First-principles data

tetragonal ZrTiPdIn(110) surface (P4mm), film thickness 10.6 Å by rev-vdW-DF2 (remark: doubtful: it includes the strain energy of another functional's geometry) -> surface energy 1.53 J/m²
IrSb (P63/mmc), (11-20) surface, 10.0 Å film by HSE06 (remark: doubtful: it includes the strain energy of another functional's geometry) -> surface energy 1.24 J/m²
tetragonal VMo(100) surface (P4/nmm), film thickness 12.2 Å by MACE-MPA-0 (machine-learned potential) (remark: doubtful: the cells may differ in a second way, such as a distortion that only some of them made, so their differences needn't come from the stated change) -> surface energy 3.19 J/m²
monoclinic aluminium niobate(010) surface (C2/c), film thickness 10.1 Å by SevenNet-0 (machine-learned potential) -> surface energy 1.25 J/m²
rhombohedral Mg2InN(11-20) surface (R-3m), film thickness 4.8 Å by HSE06 (remark: doubtful: it includes the strain energy of another functional's geometry) -> surface energy 1.30 J/m²
tetragonal Cu2ZnI4(101) surface (I-42m), film thickness 15.9 Å by PBEsol -> surface energy 0.14 J/m²
orthorhombic CsOsNO3(010) surface (Pnma), film thickness 10.9 Å by MACE-MPA-0 (machine-learned potential) -> surface energy 0.18 J/m²
PdNi4 (I4/mmm), (110) surface, 9.0 Å film by MEAM (force field) -> surface energy 1.86 J/m²
trigonal Pd4Cu3Al2(10-11) surface (P-3m1), film thickness 9.9 Å by EAM (force field) -> surface energy 1.67 J/m²
cubic DyCd(110) surface (Pm-3m), film thickness 5.3 Å by PBEsol -> surface energy 0.83 J/m²
triclinic CsHS2O7(010) surface (P-1), film thickness 7.6 Å by LDA (remark: doubtful: it includes the strain energy of another functional's geometry) -> surface energy 0.13 J/m²
tetragonal TiNb(110) surface (P4/nmm), film thickness 9.2 Å by r2SCAN -> surface energy 2.03 J/m²
tetragonal LuPb2(101) surface (I4/mmm), film thickness 10.9 Å by r2SCAN -> surface energy 0.66 J/m²
tetragonal Au4Ag3Al(110) surface (P4/mmm), film thickness 6.3 Å by r2SCAN -> surface energy 1.00 J/m²
monoclinic PdAu3Sn6(001) surface (P21/c), film thickness 19.2 Å by HSE06 (remark: doubtful: it includes the strain energy of another functional's geometry) -> surface energy 0.70 J/m²
PtPd5Ag4 (P4/mmm), (110) surface, 7.9 Å film by OFR2 (remark: doubtful: it includes the strain energy of another functional's geometry) -> surface energy 1.52 J/m²